Simulation summary

Within r2SCAN, a neutral Al interstitial in In3AlP2As2 [P3m1] (32-atom cell) is found to have a maximum displacement of a host atom from its unrelaxed position of 0.129 Å. Within r2SCAN, a neutral interstitial C atom in V3P [I-4, No. 82] (32-atom cell) is found to have a maximum displacement of a host atom from its unrelaxed position of 0.221 Å. Within r2SCAN, a neutral interstitial N atom in BaAg3Sb2 [P-1, No. 2] (24-atom cell) is found to have a maximum displacement of a host atom from its unrelaxed position of 0.738 Å. Within r2SCAN, a neutral Pd interstitial in Pd8AuSn6 [R-3] (30-atom cell) is found to have a maximum displacement of a host atom from its unrelaxed position of 0.210 Å. A neutral native H interstitial in HCrO2 [Cc, No. 9] (32-atom cell) was studied in r2SCAN, where its maximum displacement of a host atom from its unrelaxed position equals 0.475 Å. A neutral interstitial Kr atom in IrAl5 [I4/mcm, No. 140] (24-atom cell) was studied in r2SCAN, where its maximum displacement of a host atom from its unrelaxed position equals 0.840 Å. A neutral S interstitial in Zr4SnS8 [R-3m] (26-atom cell) was studied in r2SCAN, where its maximum displacement of a host atom from its unrelaxed position equals 0.922 Å. Within r2SCAN, a neutral native Y interstitial in Y8SiSe3S4 [R-3m, No. 166] (32-atom cell) is found to have a maximum displacement of a host atom from its unrelaxed position of 0.712 Å. A neutral native Cu interstitial in CuSnAsS4 [Imma, No. 74] (28-atom cell) was studied in r2SCAN, where its maximum displacement of a host atom from its unrelaxed position equals 0.153 Å. Within PBEsol, the neutral O vacancy (next to 1 Ti) in tetragonal BTO [P4mm, No. 99] (30-atom cell) (remark: doubtful: the cells may differ in a second way, such as a distortion that only some of them made, so their differences needn't come from the stated change) is found to have a maximum displacement of a host atom from its unrelaxed position of 0.311 Å. Within r2SCAN, a neutral native O interstitial in SrSbAsO6 [P312, No. 149] (27-atom cell) is found to have a maximum displacement of a host atom from its unrelaxed position of 0.691 Å. A neutral La interstitial in La6SnO12 [R-3] (38-atom cell) was studied in r2SCAN, where its maximum displacement of a host atom from its unrelaxed position equals 0.480 Å. A neutral interstitial N atom in MnIr2Co [P4/mmm, No. 123] (32-atom cell) was studied in r2SCAN, where its maximum displacement of a host atom from its unrelaxed position equals 0.207 Å. Within r²SCAN+rVV10, a neutral O interstitial in TaMo3Se4Te4 [Cm] (24-atom cell) is found to have a maximum displacement of a host atom from its unrelaxed position of 0.203 Å. A neutral Te interstitial in Ba2Bi2O2Te3 [C2/m] (27-atom cell) was studied in r2SCAN, where its maximum displacement of a host atom from its unrelaxed position equals 1.298 Å. A neutral interstitial O atom in MgLa2Pd2 [P4/mbm, No. 127] (30-atom cell) was studied in r2SCAN, where its maximum displacement of a host atom from its unrelaxed position equals 0.192 Å. A neutral interstitial Xe atom in Yb2Sn [P63/mmc, No. 194] (36-atom cell) was studied in r2SCAN, where its maximum displacement of a host atom from its unrelaxed position equals 2.740 Å. Within r2SCAN, a neutral native Ca interstitial in Ca3TlN [Pm-3m, No. 221] (40-atom cell) is found to have a maximum displacement of a host atom from its unrelaxed position of 1.261 Å. A neutral F interstitial in Cs2BiF6 [P-3m1] (27-atom cell) was studied in r2SCAN, where its maximum displacement of a host atom from its unrelaxed position equals 0.282 Å. Within r2SCAN, a neutral interstitial H atom in MgZn6O7 [R3, No. 146] (28-atom cell) is found to have a maximum displacement of a host atom from its unrelaxed position of 0.290 Å. The neutral Ga vacancy (next to 2 Ga) in La3Ga3Al [P-1, No. 2] (28-atom cell) was studied in r2SCAN, where its maximum displacement of a host atom from its unrelaxed position equals 0.217 Å. Within PBEsol, a neutral interstitial H atom in CoNiCr4S8 [I-4m2, No. 119] (28-atom cell) (remark: doubtful) is found to have a maximum displacement of a host atom from its unrelaxed position of 0.145 Å. Within r2SCAN, a neutral Ti interstitial in Ti6Sn2O [Fm-3m] (36-atom cell) is found to have a maximum displacement of a host atom from its unrelaxed position of 0.680 Å. A neutral Pt interstitial in PtSe [P42/m] (32-atom cell) was studied in r2SCAN, where its maximum displacement of a host atom from its unrelaxed position equals 0.312 Å.